Simulation summary

When Zn4CdS5 (No. 156) is calculated with DFT (r2SCAN), the E_form is -0.92 eV/atom.

We ran r²SCAN+rVV10 on ZnCuAsSe4 (No. 82) and found that its E_form is -0.29 eV/atom.

When SnPd2Te6 (No. 164) is calculated with DFT (r2SCAN), the E_form is -0.26 eV/atom.

We ran DFT (r2SCAN) on AlTcGe (No. 107) and found that its E_form is -0.45 eV/atom.

We ran hybrid DFT (HSE06) on BeO (Fm-3m) and found that its E_form is -2.37 eV/atom. In the lab, BeO (wurtzite, P63mc) shows a formation enthalpy of -609.6 kJ/mol (298 K).

We ran r²SCAN+rVV10 on NaAuSc2O4 (P-3m1) and found that its E_form is -2.81 eV/atom.

When PbHgAu4Sb2 (No. 6) is calculated with DFT (r2SCAN), the E_form is -0.01 eV/atom.

We ran r²SCAN+rVV10 on Ga2Zn6Y (No. 123) and found that its E_form is -0.26 eV/atom.